compound  symmetry  method  aggregate shear-wave velocity V$_S$ [km/s]  elastic-constant Debye temperature T$_D$ [K]
Cs2 H2 S4 Th1  #2  PBEsol  1.550  170.6
Ca$_6$SeTe$_2$S$_3$  No. 5  PET-OMat-S (machine-learned potential)  2.979  327.5
ZrMnGe  I4/mmm  PBEsol  3.372  444.3
BeAg₂SnTeS₃  P1  PET-OMat-S (machine-learned potential)  1.965  228.4